Compound, Space group, System, Method, Calculated energy gap [eV], observed
InMo3Se3(0001) surface, P6_3/m, 11.2 Å film, PBE, 0.00, "bulk InMo3Se3 (P63/m): band gap = 0 eV (a metal, no gap)"